DFT results

According to PBEsol, Rh3ScB2 in P6/mmm, #191 ([0001]–[1-100] shear strain: +4.5%) (remark: without LO-TO splitting) has a top optical phonon of 675 cm⁻¹.